Formula  Symmetry  Method  Result
LaFeC  C2/m  DFT-r2SCAN  average La Bader charge 1.28 e; average Fe Bader charge 0.22 e; average C Bader charge -1.51 e
VSb(PO₄)₂  P2₁/m  DFT-HSE06  theoretical Eg 3.18 eV